First-principles data

amorphous In-Ga-Zn oxide (In:Ga:Zn = 3:2:1), O atom (bonded to 2 In and 1 Ga; to 3 In without the defect; 2.74 Å from the defect) at an O vacancy holding two H (charge 0; as two H on metals; the missing O was bonded to 2 In, 1 Ga and 1 Zn; nearest metals Zn at 1.7 Å, Ga at 2.0 Å, In at 2.8 Å, In at 2.8 Å and In at 3.2 Å) / LAK on r2SCAN geometries (remark: such values missed their lab check; a learned potential made the glass; includes a lasting rearrangement of the glass) / ¹⁷O C_Q 5.07 MHz
carbon (space group Fd-3m), Ge on a lattice site adjacent to N on a lattice site, most stable geometry for each charge state / r2SCAN meta-GGA / relaxation volume of the defect with charge 0 12.5 Å^3 / biaxial strain coefficient of the defect formation energy ((001) plane, tensile positive), lowest value over all orientations, charge state 0 -677 meV/% / maximum dE_f/dε over defect orientations for biaxial tensile strain in the (001) plane, charge state 0 -526 meV/% / dE_f/dε for uniaxial stress ∥ [110] (ε > 0 in tension, q = 0, min. over orientations) -423 meV/% / strain derivative of the defect formation energy for uniaxial stress along [110] (tensile strain positive), charge state 0, maximum over defect orientations -241 meV/%
amorphous ternary oxide containing gallium and zinc in a mole ratio of 1 to 1, O atom (bonded to 3 Ga; 3.56 Å from the defect) at an O vacancy holding one H (charge -1; as H on metal; the missing O was bonded to 2 Ga and 1 Zn; nearest metals Zn at 1.7 Å, Ga at 1.7 Å, Ga at 2.1 Å, Zn at 3.4 Å and Ga at 3.5 Å) / r2SCAN meta-GGA (remark: such values missed their lab check; a learned potential made the glass; metals trap two of the electrons) / ¹⁷O C_Q 4.54 MHz / EFG asymmetry parameter η 0.29
Si-terminated C49-TiSi2(021) with subsurface interstitial S, axes a < c < b, 1.2 S atoms/nm², most stable site 2.37 to 4.73 Å deep / rev-vdW-DF2 (remark: the real surface would probably be partly covered by its own adatoms; metastable, as a structure with a displaced host atom lies over 1 eV lower) / lowest of the three S normal-mode frequencies in a rigid host 262 1/cm / wavenumber ν̃ of the second highest of three localised sulfur vibrations in a static lattice 417 1/cm / largest of the three sulfur vibration frequencies in the rigid-lattice approximation 439 1/cm